First-principles data

Formula; Case; Method; Remark; Result
Ru(0001) (clean surface); "reaction [C2H5O]* + RuCp2 → C5H5* + [C2H5O]Ru(C5H5) (RuCp2 = bis(cyclopentadienyl)ruthenium) at a full inhibitor layer of ethanol (bound by EtOH → C2H5O* + ½ H2; 5.7 per nm²), at a gas pressure of 10 Pa, in a 1.57 nm² simulation cell"; transition-state theory on rev-vdW-DF2//r2SCAN+rVV10; "not checked against measurements; a lower path may exist; from a constrained structure, not a true saddle; with estimated vibrations"; log10(k/s⁻¹) from the adsorbed state at 250 °C -21.7
amorphous Al2O3 surface with an OH density of 7.2 nm⁻²; reaction O-H* + SiHCl3 → O-SiCl3* + H2, at a gas pressure of 10 Pa, in a 1.11 nm² simulation cell; transition-state theory on r2SCAN+rVV10; "this method missed its lab check on sticking probabilities; a higher saddle may lie on the way; includes a surface proton's move; one patch of a glass that a learned potential made; other bonds change too; the slab has a lower form"; log10(k/s⁻¹) from the adsorbed state at 250 °C 6.9
bare C54-TiSi2(001); "reaction [C2H6N]* + Ru(tmm)(CO)3 → [C2H6N]Ru(tmm)(CO)2* + CO (Ru(tmm)(CO)3 = tricarbonyl(trimethylenemethane)ruthenium) at a full inhibitor layer of bis(dimethylamino)dimethylsilane (bound by SiMe2(NMe2)2 → SiC4H12N* + C2H6N*; 1.3 per nm²), 1.57 nm² cell, gas at 10 Pa"; transition-state theory on optB88-vdW//r2SCAN+rVV10; "not checked against measurements; a higher saddle may lie on the way; from a constrained structure, not a true saddle; the constraint may raise the top; the slab has a lower form; the true top may be higher; with estimated vibrations"; log10(k/s⁻¹) from the adsorbed state at 250 °C -23.9
methylated amorphous SiO2 (a model of SiOCH), with 2.8 Si-CH3 and 1.4 OH per nm², carrying the product of O-H* + Ru(dmpd)2 → O-Ru(dmpd)* + Hdmpd; reaction Ru(dmpd)* + H2 → RuH(dmpd)* + H* (with that H on an atom that held the fragment), at a gas pressure of 10 Pa, in a 1.45 nm² simulation cell; transition-state theory on optB88-vdW//r2SCAN+rVV10; "not checked against measurements; one patch of a glass that a learned potential made; the precursor's own reaction is doubtful; the slab may have a lower form"; log10(k/s⁻¹) from the adsorbed state at 250 °C 2.6
amorphous TiO2 surface with an OH density of 4.1 nm⁻²; reaction O-H* + Si(nPr)(OMe)3 → O-Si(nPr)(OMe)2* + MeOH (Si(nPr)(OMe)3 = trimethoxy(propyl)silane), at a gas pressure of 10 Pa, in a 1.46 nm² simulation cell; transition-state theory on optB88-vdW//r2SCAN+rVV10; "r2SCAN+rVV10 missed its lab check on sticking probabilities; one patch of a glass that a learned potential made; the saddle covers only part of the step; the saddle may be that of another motion"; "log10(k/s⁻¹) from the adsorbed state at 250 °C 6.6; log10 of the reaction probability at 250 °C -0.6"
Co(0001) (clean surface); "reaction Ru(EtCp)2 → Ru(EtCp)* + EtCp* (Ru(EtCp)2 = bis(ethylcyclopentadienyl)ruthenium) at a full inhibitor layer of acetic acid (bound by AcOH → C2H3O2* + ½ H2; 6.8 per nm²), less one molecule per cell,, at a gas pressure of 10 Pa, in a 1.47 nm² simulation cell"; transition-state theory on optB88-vdW//r2SCAN+rVV10; "not checked against measurements; from a constrained structure, not a true saddle; the inhibitors move aside, over an unknown barrier; with estimated vibrations"; log10(k/s⁻¹) from the adsorbed state at 250 °C -27.9
OH-terminated wz-CoO(0001), 5.7 bridge-bonded OH per nm², a model for cobalt's native oxide; "reaction [C6H6N]* + Ru(tmm)(CO)3 → [C6H6N]Ru(tmm)(CO)2* + CO (Ru(tmm)(CO)3 = tricarbonyl(trimethylenemethane)ruthenium) at a full inhibitor layer of aniline (bound by aniline + OH* → C6H6N* + H2O; 3.6 per nm²), at a gas pressure of 10 Pa, in a 1.40 nm² simulation cell"; transition-state theory on HSE06-D3(BJ)//r2SCAN+rVV10; "not checked against measurements; from a constrained structure, not a true saddle; with estimated vibrations"; log10(k/s⁻¹) from the adsorbed state at 250 °C -27.3
bare (100) face of TiN; "reaction Mo(CO)6 → Mo(CO)5* + CO* at a full inhibitor layer of hexanethiol (bound by HexSH → C6H13S* + ½ H2; 5.6 per nm²), at a gas pressure of 10 Pa, in a 1.78 nm² simulation cell"; transition-state theory on optB88-vdW//r2SCAN+rVV10; "not checked against measurements; from a constrained structure, not a true saddle; its electronic state is in doubt; with estimated vibrations"; log10(k/s⁻¹) from the adsorbed state at 250 °C -72.1
bare cubic TaN(100), distorted; "reaction [C4H9O3P]H* + MoCl5 → [C4H9O3P]MoCl4* + HCl at a full inhibitor layer of butylphosphonic acid (bound by BuPO3H2 → PC4H10O3* + ½ H2; 5.2 per nm²), less one molecule per cell,, 1.54 nm² cell, gas at 10 Pa"; transition-state theory on rev-vdW-DF2//r2SCAN+rVV10; "not checked against measurements; a structure isn't fully relaxed; an upper limit; each molecule is taken to wait as the bound ion; from a constrained structure, not a true saddle; the adsorbed precursor is ionized, so this holds only at about one per cell; the ideal slab's distortion is peculiar to this cell; the reference layer relaxed to a lower form; the true top may be higher; with estimated vibrations"; log10(k/s⁻¹) from the adsorbed state at 400 °C -9.3
disordered RuO2 layer on Ru(0001), with 3.8 OH per nm² (a model of ruthenium's native oxide); "reaction Ru(tmm)(CO)3 → Ru(tmm)(CO)2* + CO (Ru(tmm)(CO)3 = tricarbonyl(trimethylenemethane)ruthenium) at a full inhibitor layer of acetic acid (bound by AcOH + OH* → C2H3O2* + H2O; 3.8 per nm²), less one molecule per cell,, 1.57 nm² cell, gas at 10 Pa"; transition-state theory on optB88-vdW//r2SCAN+rVV10; "not checked against measurements; from a constrained structure, not a true saddle; its electronic state is in doubt; one patch of a glass that a learned potential made; the reference layer relaxed to a lower form; the true top may be higher; with estimated vibrations"; log10(k/s⁻¹) from the adsorbed state at 250 °C -0.8
W(110) (clean surface); "reaction MoCl5 → MoCl5* (between the inhibitors) at a full inhibitor layer of CF3C2H4SH (bound by CF3C2H4SH → C3H4SF3* + ½ H2; 6.1 per nm²), less one molecule per cell,, at a gas pressure of 10 Pa, in a 1.48 nm² simulation cell"; transition-state theory on optB88-vdW//r2SCAN+rVV10; "not checked against measurements; from a constrained structure, not a true saddle; the inhibitors move aside, over an unknown barrier; the reference layer relaxed to a lower form; the top may be a constrained point on the way into the layer; with estimated vibrations"; log10(k/s⁻¹) from the adsorbed state at 400 °C -0.1
bare Mo(110); "reaction [C4H9S]* + InMe3 → Me* + [C4H9S]InMe2* (InMe3 = trimethylindium) at a full inhibitor layer of butanethiol (bound by BuSH → C4H9S* + ½ H2; 5.9 per nm²), less one molecule per cell,, 1.54 nm² cell, gas at 10 Pa"; transition-state theory on optB88-vdW//r2SCAN+rVV10; "not checked against measurements; from a constrained structure, not a true saddle; the top may be a constrained point on the way into the layer; with estimated vibrations"; log10(k/s⁻¹) from the adsorbed state at 250 °C 3.9
Cu(110) (clean surface); "reaction HfCl4 → HfCl3* + Cl* at a full inhibitor layer of butanethiol (bound by BuSH → C4H9S* + ½ H2; 5.6 per nm²), less one molecule per cell,, at a gas pressure of 10 Pa, in a 1.08 nm² simulation cell"; transition-state theory on optB88-vdW//r2SCAN+rVV10; "not checked against measurements; from a constrained structure, not a true saddle; the inhibitors move aside, over an unknown barrier; the top may be a constrained point on the way into the layer; with estimated vibrations"; log10(k/s⁻¹) from the adsorbed state at 250 °C -1.0
amorphous HfO2 with 6.7 OH per nm²; "reaction O-H* + HfCp(OMe)3 → O-Hf(OMe)3* + CpH (HfCp(OMe)3 = (cyclopentadienyl)trimethoxohafnium) at a full inhibitor layer of (dimethylamino)trimethylsilane (bound by SiMe3(NMe2) + H* → SiC3H9* + C2H7N; 2.5 per nm²), 1.19 nm² cell, gas at 10 Pa"; transition-state theory on HSE06-D3(BJ)//r2SCAN+rVV10; "not checked against measurements; one patch of a glass that a learned potential made; with estimated vibrations"; log10(k/s⁻¹) from the adsorbed state at 250 °C -14.1
Rh(111) (clean surface); "reaction MoO2Cl2 → MoOCl2* + O* at a full inhibitor layer of butanethiol (bound by BuSH → C4H9S* + ½ H2; 7.0 per nm²), less one molecule per cell,, at a gas pressure of 10 Pa, in a 0.99 nm² simulation cell"; transition-state theory on optB88-vdW//r2SCAN+rVV10; "not checked against measurements; an unconfirmed saddle; its electronic state is in doubt; r2SCAN+rVV10's magnetism here may be an artefact; the reference layer relaxed to a lower form; with estimated vibrations"; log10(k/s⁻¹) from the adsorbed state at 400 °C -3.3
β-Si3N4(0001) surface with OH and NH densities of 6.0 and 6.0 nm⁻², respectively; reaction O-H* + Ru(EtCp)(dmpd) → O-Ru(dmpd)* + EtCpH (Ru(EtCp)(dmpd) = (2,4-dimethylpentadienyl)(ethylcyclopentadienyl)ruthenium), at a gas pressure of 10 Pa, in a 1.50 nm² simulation cell; transition-state theory on HSE06-D3(BJ)//r2SCAN+rVV10; "r2SCAN+rVV10 missed its lab check on sticking probabilities; the slab has a lower form"; log10(k/s⁻¹) from the adsorbed state at 250 °C -5.2
hydrogen-terminated 4H-SiC(0001) surface with one H bonded to each topmost Si; reaction Si-H* + HfCp(NMe2)3 → Si-NMe2* + HfH(C5H5)(NMe2)2 (HfCp(NMe2)3 = (cyclopentadienyl)tris(dimethylamido)hafnium), at a gas pressure of 10 Pa, in a 0.98 nm² simulation cell; transition-state theory on rev-vdW-DF2//r2SCAN+rVV10; "this method missed its lab check on sticking probabilities; on the hexagonally stacked one of this polytype's two terraces; with estimated vibrations"; log10(k/s⁻¹) from the adsorbed state at 250 °C -17.1
m-ZrO2(-111), hydroxylated with 4.5 μ2-OH per nm², bearing the product of O-H* + MoO2Br2 → O-MoO2Br* + HBr; reaction MoO2Br* + H2 → (MoO2Br·H2)* (with its H-H bond parted), at a gas pressure of 10 Pa, in a 1.33 nm² simulation cell; transition-state theory on rev-vdW-DF2//r2SCAN+rVV10; "not checked against measurements; with estimated vibrations"; log10(k/s⁻¹) from the adsorbed state at 250 °C -4.9
hydroxylated rutile SnO2 (110) slab with 4.7 terminal OH/nm² and 4.7 bridging OH/nm²; "reaction O-H* + Hf(NMe2)4 → O-Hf(NMe2)3* + HNMe2 (Hf(NMe2)4 = tetrakis(dimethylamido)hafnium) at a full inhibitor layer of (dimethylamino)trimethylsilane (bound by SiMe3(NMe2) + H* → SiC3H9* + C2H7N; 2.3 per nm²), at a gas pressure of 10 Pa, in a 1.29 nm² simulation cell"; transition-state theory on optB88-vdW//r2SCAN+rVV10; "not checked against measurements; from a constrained structure, not a true saddle; may be too low, as electrons probably enter the slab's coarsely sampled conduction band; sensitive to the slab's thickness; with estimated vibrations"; log10(k/s⁻¹) from the adsorbed state at 250 °C -13.4
Cu2O(100) with 5.6 bridging OH per nm² (a model of copper's native oxide), carrying the product of O-H* + Ru(EtCp)(NC4H4) → O-Ru(EtCp)* + pyrrole; reaction Ru(EtCp)* + H2 → RuH* + EtCpH, 1.43 nm² cell, gas at 10 Pa; transition-state theory on optB88-vdW//r2SCAN+rVV10; "not checked against measurements; a spin crossing wasn't calculated; the precursor's own reaction is doubtful; with estimated vibrations"; log10(k/s⁻¹) from the adsorbed state at 250 °C 0.4
a-MoO3 surface (4.1 OH nm⁻²) representing the native oxide of molybdenum; "reaction O-H* + Ru(EtCp)2 → O-Ru(EtCp)* + EtCpH (Ru(EtCp)2 = bis(ethylcyclopentadienyl)ruthenium) at a full inhibitor layer of 3-hexyne (bound by hexyne + H* → C6H11*; 2.7 per nm²), at a gas pressure of 10 Pa, in a 1.46 nm² simulation cell"; transition-state theory on optB88-vdW//r2SCAN+rVV10; "not checked against measurements; a higher saddle may lie on the way; a lower path may exist; from a constrained structure, not a true saddle; one patch of a glass that a learned potential made; with estimated vibrations"; log10(k/s⁻¹) from the adsorbed state at 250 °C -9.9
amorphous WO3, OH coverage 4.1 nm⁻² (native WOx model); "reaction O-[C5H13O2Si]* + MoCl5 → O-MoCl4* + [C5H13O2Si]Cl at a full inhibitor layer of trimethoxy(propyl)silane (bound by Si(nPr)(OMe)3 + H* → SiC5H13O2* + CH4O; 2.0 per nm²), less one molecule per cell,, at a gas pressure of 10 Pa, in a 1.46 nm² simulation cell"; transition-state theory on HSE06-D3(BJ)//r2SCAN+rVV10; "not checked against measurements; an unconfirmed saddle; one patch of a glass that a learned potential made; with estimated vibrations"; log10(k/s⁻¹) from the adsorbed state at 400 °C 3.1